r²SCAN predicts that SnGe3Se8 [C2] has a CBM effective mass of 0.36 m_e.
BEEF-vdW predicts that FrNa₂Li₃P₂ [R3̄m] has a CBM effective mass of 0.17 m_e.
GGA-PBEsol predicts that ordered Ca₂Mg₀.₅Cd₀.₅PAs [Cm] has a CBM effective mass of 0.36 m_e.
r²SCAN predicts that ordered Pb₅MgTe₁.₅Se₃S₁.₅ [I4/mmm] has a CBM effective mass of 0.15 m_e.
rVV10 gives ordered SbSe₁.₅S₀.₅ [Cm] (remark: doubtful) a CBM effective mass of 0.24 m_e.
TASK predicts that ordered InTe₀.₅Se₀.₅ [P3̄m1] has a CBM effective mass of 0.17 m_e.
BLYP predicts that Ir₂BiSbSe₂ [P2₁] has a CBM effective mass of 0.27 m_e.
r²SCAN predicts that GaAlSe₃ [R3c] has a CBM effective mass of 0.08 m_e.
HSE12 gives NaHgSe [C2/m] a CBM effective mass of 0.24 m_e.
GGA-PBEsol gives MgZn₂WN₄ [I4̄2m] a CBM effective mass of 0.60 m_e.
GGA-PBEsol predicts that ordered InGa₀.₅Al₀.₅Se₃ [C2/c] has a CBM effective mass of 0.12 m_e.
vdW-DF3-opt2 predicts that KTlCdSnTe₄ [I222] has a CBM effective mass of 0.29 m_e.